First-principles data

Ba3MgNb2O9 (space group P-3m1), Ti substituting for Nb, 25% Ti | optB88-vdW+U (remark: doubtful: the cells may be in different spin or electronic states, so their differences needn't come from the stated change) | calculated widest gap near the Fermi level: 2.886 eV
PtCoSi2(100) (space group Pmn21), 6.8 Å film | PW91 | work function: 4.68 eV
BiSbSTe2, isolated sheet | optB86b-vdW | electron affinity: 4.49 eV
SnCu4P10 (space group R3m), P-site Ge (Ge_P) (site 4 of 4), 5% Ge | r²SCAN | lattice constant a: 7.283 Å | lattice constant c: 17.82 Å | mean distance from the doped site to its 3 nearest neighbours: 2.336 Å | change in volume per atom: 0.825 %
SnBa2(010) (space group Pnma), 11.4 Å film | DFT-LDA (remark: doubtful: it includes the strain energy of another functional's geometry) | surface energy: 0.53 J/m2
tetragonal SrZrO3 (space group I4/mcm) | GGA-PBE | lattice constant a: 5.811 Å | lattice constant c: 8.403 Å | density: 5.309 g/cm³ | mean distance to the nearest neighbour: 2.209 Å | mean distance from Zr to its 6 nearest neighbours: 2.107 Å; vs experimental value: a = 5.85, c = 8.295 Å (tetragonal, high-temperature form, above 900 C), density 5.3 g/cm³ (tetragonal perovskite, 1173 K, theoretical density)
GaInSeTe, isolated sheet | GGA-PBEsol | lattice constant a: 4.014 Å | height between the outermost atoms: 5.192 Å
CdHgSnS4 (space group I-4) | HSE06@PBE | calculated widest gap near the Fermi level: 1.885 eV | calculated gap between filled and empty levels: 1.885 eV
Al2Ga4N5P (space group P3m1), Al-site Sn (Sn_Al) (next to 4 N), 1 in 8 | r2SCAN+rVV10 | density of states within about 0.4 eV of the Fermi level: 0.063 states/eV per atom
GeSb2Se4 (space group R3m) | rev-vdW-DF2 | formation energy: -0.25 eV/atom
TaMoSe3Te (space group P3m1), Sb substituting for Se (site 2 of 3), 16.7% Sb | DFT-LDA | density of states within about 0.4 eV of the Fermi level: 0.392 states/eV per atom
AgCo(11-20) (space group P-6m2), 9.3 Å film | EAM (force field) | surface energy: 1.23 J/m2